We ran DFT (PBEsol) on the band of the O-H stretch of weakly hydrogen-bonded OH bonded to Si (the lower in wavenumber of 2 such; one mode per cell) at the reacting site before the step O-HfCl3* + O → O-HfOCl2* + Cl (earlier: HfCl4 binds at O-H and loses Cl as HCl) on alpha-cristobalite SiO2 (101) surface carrying 4.9 × 10¹⁴ single silanols/cm² (1.6 nm² cell) (remark: such values missed their lab check in r2SCAN+rVV10) and found that its harmonic wavenumber is 3496 cm⁻¹.
We ran r2SCAN+rVV10//rev-vdW-DF2 on Mo(PhEt)2 adsorbed on Mo(110) precovered with 0.6 PhEt per nm² (1.75 nm² cell, PhEt: ethylbenzene) (remark: the same calculation in rev-vdW-DF2 missed its lab check on clean surfaces) and found that its shift in adsorption energy vs. the clean surface (positive if weaker) is 0.14 eV.
When the CF2C(O)O/Ir(100) adsorption system is calculated with rev-vdW-DF2, the net charge of the adsorbed species by Bader analysis is -0.82 e, the work function change upon adsorption at one adsorbate per 1.19 nm² is 0.12 eV and the highest unscaled harmonic adsorbate frequency ω_max is 1372 cm⁻¹.
We ran rev-vdW-DF2 on the band of the bend of OH bonded to two Hf (the higher in wavenumber of 2 such; 3 modes per cell) at the reacting site before the step O-H* + TaCl5 → O-TaCl4* + HCl on hydroxylated m-HfO2(-111) with 2.3 terminal and 2.3 bridging OH groups per nm² (1.3 nm² cell) (remark: not checked against measurements) and found that its IR band intensity per simulation cell (electric field along the surface normal) is 2.8 km/mol.